orthorhombic Al2TiO5(010) covered by cubic SrTl(110) / r2SCAN+rVV10 / minimum interfacial distance 2.52 Å / interface dipole barrier -1.48 eV
Fm-3m BaF2(110) on I-42d SiO2(100), fit 2 / r2SCAN+rVV10 with HSE06 band edges / valence band step from SiO2 to BaF2 0.491 eV / conduction band step from SiO2 to BaF2 1.50 eV